Calculated properties

Crystal	Symmetry	Case	Theory	Remark	EA [eV]	experimental value
Sn₂AsBr	Pmn2₁, #31	2D sheet, 2-layer slab	DFT-LDA	-	5.0	-
monoclinic ZrO2	P21/c	(001) surface, 10.4 Å film	DFT (PBEsol)	-	3.5	ZrO2 (phase not stated): electron affinity = 2.07 eV
PbSnI₆	R3, #146	2D sheet, 1-layer	rev-vdW-DF2	-	5.6	-
1T-SnSe2	P-3m1	sheet, 2 layers	MS2	-	5.2	SnSe2 (P-3m1): electron affinity = 5.18 eV (n-type)
Sb₂Se₂Te	R3̄m, #166	2D sheet, 3-layer slab	HSE03	-	4.7	-
ordered Al₀.₅In₀.₅N(112̄0) surface	R3m, #160	t_film = 9.9 Å	DFT (PBE)	-	4.3	-
AlTaO4	Pbcn	(010) surface, 16.9 Å film	AM05	-	3.7	-
PtSSe	-	2D sheet	DFT (PBEsol)	doubtful	4.8	-
HfSSe	R3m, #160	2D sheet, 2-layer slab	PBE+D3(BJ)	doubtful	5.8	-
NaHS(110) surface	P2₁/m, #11	t_film = 8.7 Å	DFT (r2SCAN)	-	1.3	-
SnGeSiN₄(010) surface	P2₁/m, #11	t_film = 7.9 Å	PBE+D3(BJ)	-	5.4	-
ScSbSe₂Te	R3m, #160	2D sheet, 1-layer	hybrid DFT (HSE06)	doubtful	5.0	-
ordered GeS₀.₂₅Se₀.₂₅Te₀.₅	Pm, #6	2D sheet, 1-layer	HSE06@PBE	doubtful	3.6	-
ordered Mg₀.₆Zn₀.₄O(010) surface	Immm, #71	t_film = 6.4 Å	DFT (r2SCAN)	-	2.3	-
PtS2	P-3m1	sheet, 1 layer	DFT-LDA	-	4.9	-
C(111) surface	Fd3̄m, #227	22.6 Å slab, dangling bonds saturated with H	r2SCAN+rVV10	-	0.6	-
ordered PbS₀.₆Se₀.₄(112̄0) surface	R3̄m, #166	t_film = 8.5 Å	DFT (PBE)	-	3.4	-
InGaTe2	R-3m	(11-20) surface, 4.2 Å film	BLYP	-	4.5	-
SnGeO4	Cmmm	(010) surface, 13.3 Å film	PBE+D3	-	6.6	-
Sb₂Se₃	Pnma, #62	2D sheet, 1-layer	DFT-LDA	-	4.4	Sb2Se3 (Pnma): electron affinity = 4.15 eV
2H-CuInO₂(112̄0) surface	-	t_film = 6.7 Å	r2SCAN+rVV10	-	4.1	-
hexagonal CdTe(101̄0) surface	-	t_film = 7.9 Å	HSE06@PBE	-	3.6	CdTe (F-43m): electron affinity = 4.28 eV (p-type)
zinc blende AlN(110) surface	-	t_film = 7.8 Å	DFT (PBE)	-	3.2	AlN (wurtzite, P63mc): electron affinity = 1.9 eV (298 K)
CGeSi₆(112̄0) surface	P3m1, #156	t_film = 3.7 Å	DFT (PBEsol)	-	4.3	-